Computed values

monoclinic Cd$_3$Hg$_2$S$_2$Te$_3$ (space group Cm), +1.5% equibiaxial strain in (001) | Stillinger-Weber (force field) | volume per atom: 30.4 Å3/atom
W2MoVS8 (space group Pmm2), +2% uniaxial strain along [001] | GFN1-xTB (tight binding) | calculated band-gap energy: 0.00 eV
hexagonal TaNbC$_2$ (space group P$\bar{6}$m2) | PET-MAD-S 1.6 (machine-learned potential) | bulk modulus B$_0$: 245 GPa
Tb2BiO2 (space group I4/mmm) | PET-OMat-S (machine-learned potential) | volume per atom: 20.8 Å3/atom
monoclinic TaCu (space group C2/m), -0.5% uniaxial strain parallel to [100] | PBEsol | density of electronic states g(E) within roughly 0.2 eV on either side of the Fermi level: 0.759 states/eV per atom | E$_{strained}$ − E$_{unstrained}$: 0.066 meV atom⁻¹ | uniaxial stress σ (positive in tension): -0.414 GPa
rhombohedral cobalt aluminide (space group R$\bar{3}$m) | PBE | density of electronic states g(E) within roughly 0.2 eV on either side of the Fermi level: 0.873 states/eV per atom | average Fermi velocity: 3.441 10⁵ m/s | electron spin polarization in an energy window around E$_F$: -37.40 % | max. atomic spin moment m$_s$: 0.721 μB
Cd2SeS (space group P-4m2), +2% uniaxial strain along [100], other dimensions held | Stillinger-Weber (force field) | frequency of the lowest Γ-point optical mode (negative values denote imaginary frequencies): 115.9 cm^-1
cubic NbV (space group Pm$\bar{3}$m), lattice fixed to that of NbW | PBE | magnetic moment per atom: 0.00 Bohr magnetons per atom
hexagonal Ca$_2$SbBr (space group P$\bar{6}$m2) | PBEsol | directional harmonic mean hole mass ⟨1/m$_h$*⟩⁻¹: 0.714 m₀
SnPtSe$_4$, ultrathin sheet, biaxial strain ε$_∥$ = -3% | PET-MAD-S 1.6 (machine-learned potential) | E$_{strained}$ − E$_{unstrained}$: 20.99 meV atom⁻¹ | avg. in-plane σ$_{2D}$ (tension > 0): -2.811 N/m
rhombohedral HgZnC$_2$O$_6$ (space group R$\bar{3}$) | revPBE | electron effective mass: 0.76 m₀
cubic SrMgFeH$_6$ (space group F$\bar{4}$3m) | MACE-MPA-0+D3(BJ) (machine-learned potential) | bulk modulus B$_0$: 66 GPa